Computed values

| Compound | Space group | Case | Functional | Remark | ²⁹Si principal hyperfine coupling constant (smallest in magnitude) [MHz] | ²⁹Si hyperfine parameter A_2 (principal values ordered by magnitude) [MHz] | Largest-magnitude principal component of A(²⁹Si) [MHz] |
|---|---|---|---|---|---|---|---|
| Si | - | vanadium interstitial defect, charge +2, spin 3/2, about Td symmetry, nucleus: Si with 4 Si at 2.35 to 2.36 Å, 5.96 Å from the atom with the most spin, mean of 12 alike | DFT-HSE06 | the isotropic part lacks core polarization | -0.79 | -0.81 | -1.24 |
| quartz (SiO2) | No. 154 | defect pair of a F substitutional on O and a B substitutional on Si, charge -1, spin 1/2, about C1 symmetry, nucleus: Si with 3 O at 1.65 Å, with the most spin | DFT-HSE06 | this charge is never the stable one; the isotropic part lacks core polarization | -1493 | -1496 | -1661 |
| beta-Si3N4 | - | antisite Si on the N sublattice, charge +2, spin 1/2, on the N site with 3 Si at a mean 1.73 Å, about C1 symmetry, nucleus: Si with 1 N at 1.88 Å and 3 Si at 2.21 to 2.33 Å, part of the defect and with the most spin | DFT-HSE06 | the isotropic part lacks core polarization | 77.5 | 80.9 | -97.8 |
| 3C-SiC | F-43m | interstitial Si, 3C polytype, charge +1, spin 1/2, about Cs symmetry, nucleus: Si with 3 C at 1.77 to 1.98 Å and 4 Si at 2.14 to 2.39 Å, part of the defect, 2.14 Å from the atom with the most spin | DFT-HSE06 | this charge is never the stable one; the state is in doubt; the isotropic part lacks core polarization | -19.0 | -19.7 | -30.7 |
| Si2N2O | Cmc21 | N on O's site next to a vacancy of O, charge 0, spin 1/2, about Cs symmetry, nucleus: Si with 1 O at 1.62 Å and 3 N at 1.72 to 1.73 Å, 3.85 Å from the atom with the most spin, mean of 2 alike | DFT-HSE06 | the isotropic part lacks core polarization | 0.70 | 1.59 | 1.63 |
| zincblende Si0.5Ge0.5 | - | Cu interstitial defect, an ordered alloy, charge 0, spin 1/2, about Td symmetry, nucleus: Si with 4 Ge at 2.40 Å, 4.61 Å from the atom with the most spin, mean of 12 alike | DFT-HSE06 | probably depends on the cell's size; the isotropic part lacks core polarization | -1.82 | -1.92 | -5.04 |